Computed values

hybrid DFT (HSE06) predicts that strontium carbonate [R3m] has a lattice constant a of 5.138 Å, a lattice constant c of 8.620 Å, a density of 3.732 g/cm³, a mean distance to the nearest neighbour of 1.538 Å, a shortest distance from Sr to its first shell of neighbours of 2.555 Å and a longest distance from Sr to its first shell of neighbours of 2.746 Å. Measurements on SrCO3 (strontianite, Pnma) find a density of 3.72 g/cm³ (298 K).
rev-vdW-DF2 gives As₂SSe₂ [R3̄m] a lattice constant a of 3.752 Å, a lattice constant c of 27.47 Å, a density of 5.056 g/cm³, a mean distance to the nearest neighbour of 2.649 Å, a shortest distance from Se to its first shell of neighbours of 2.631 Å and a longest distance from Se to its first shell of neighbours of 2.631 Å.
DFT (r2SCAN) gives Ba₂HgO₂Br₂ [C2/m] (-1.2% uniaxial strain parallel to [001]) a lattice constant a of 12.18 Å, a lattice constant b of 4.308 Å, a lattice constant c of 8.290 Å, a density of 5.981 g/cm³, a mean distance to the nearest neighbour of 2.568 Å and a shortest distance from Ba to its first shell of neighbours of 2.590 Å.
DFT (r2SCAN) gives gold(I) chloride [I4₁/amd] ((001) in-plane biaxial strain of +3%) a lattice constant a of 7.116 Å, a lattice constant c of 8.432 Å, a density of 7.231 g/cm³ and a strain normal to the (001) plane of -2.234 %. Experimentally, unstrained AuCl (I41/amd) has a density of 7.6 g/cm³. Experimentally, unstrained AuCl (tetragonal, I41/amd) has a = 6.743, c = 8.694 Å.